First-principles data

Crystal & Space group & System & Method & Remark & Electron affinity (EA) [eV] \\
\hline
orthorhombic lead dioxide (100) & Pnnm & 12.5 Å film & PBEsol & - & 7.4 \\
FrSnTe3 & P-1 & (001) surface, 7.1 Å film & HSE06 & - & 3.1 \\
monoclinic TaScS4 & P2/m & 2D form, 3 layers & r2SCAN-L & - & 5.9 \\
tetragonal SnNa4Se4 (001) & P-42_1c & 14.5 Å film & TM & - & 3.9 \\
Sb4S3Te3 & P2/m & sheet, 2 layers & r2SCAN+D3(BJ) & doubtful: the cells may differ in a second way, such as a distortion that only some of them made, so their differences needn't come from the stated change & 4.8 \\
orthorhombic PtSr2H6 (110) & Cmce & 7.7 Å film & r²SCAN & - & 1.7 \\
CaZrP2 & - & (11-20) film, about 9 Å thick (on the ordered crystal's own axes), with Ba for the outermost Ca & BEEF-vdW & - & 3.4 \\
tetragonal Mg2BaAs2 (100) & I4/mmm & 8.6 Å film & HISS+SOC & - & 3.3 \\
rhombohedral Sr2TeBr2 & R-3m & 2D form, 2 layers & r²SCAN & - & 2.8 \\
CuAlSeTe & Cc & (010) surface, 16.3 Å film & mTASK & - & 3.1 \\
orthorhombic ZnMg2O3 (010) & Cmmm & 12.7 Å film & N12-SX & - & 1.9 \\
Sr3AsSb & Pmmn & (100) surface, 4.7 Å film & LDA & - & 2.2 \\
trigonal Au2NiSb6 (11-20) & P-31m & 6.8 Å film & HSE06 & - & 5.0 \\
rhombohedral ZnLaPS (11-20) & R-3m & 4.3 Å film & HSE06 & - & 2.6 \\
monoclinic NbBiBa2O6 (010) & C2/m & 12.0 Å film & LDA & - & 2.4 \\
monoclinic barium molybdate (100) & P2_1/m & 13.8 Å film & LDA & - & 2.2 \\
tetragonal SrLi2GeS4 (100) & I-42m & 16.3 Å film & HSE06 & - & 3.8 \\
monoclinic Bi2Sr2O2S3 (010) & C2/m & 7.9 Å film & HSE06 & - & 2.3 \\
YAgS2 & C2/m & (001) surface, 12.2 Å film & LDA & - & 4.6 \\
Ba4AsBr5 & Immm & (100) surface, 9.7 Å film & PBEsol & - & 2.1 \\
trigonal RhTeBr & P3m1 & 2D form, 1 layer & LDA+SOC & doubtful & 4.1 \\
SnBeSb2 & - & film with its surfaces parallel to the (110) planes, about 11 Å thick (on the ordered crystal's own axes), with As for the outermost Sb & r²SCAN & - & 4.7 \\
tetragonal AgBa2SbO6 (100) & I4/m & 11.2 Å film & MS0 & - & 4.9 \\
Li4SeO5 & C2/c & (001) surface, 15.5 Å film & LDA & - & 2.9 \\
triclinic TlAsS2 & P-1 & 2D form, 2 layers & rev-vdW-DF2 & - & 3.9 \\
MgBi2O4 & C2/m & (010) surface, 8.4 Å film & r²SCAN & - & 2.9 \\
orthorhombic TiCaN2 (100) & Pmmn & 7.2 Å film & optB88-vdW & - & 2.3 \\
rhombohedral GaInSTe & R3m & 2D form, 2 layers & HSE06+D3 & doubtful & 4.7 \\
CdSn2S3 & Imm2 & sheet, 2 layers & N12-SX & doubtful: this k-mesh is coarse for a metal & 3.3 \\
InGa5N6 & C2 & (100) surface, 4.9 Å film & TASK & - & 3.5 \\
orthorhombic GaLiK2As2 (110) & Cmce & 4.8 Å film & r2SCAN+rVV10+SOC & - & 1.9 \\
rocksalt strontium polonide (001) & - & 13.5 Å film & HISS+SOC & - & 2.3 \\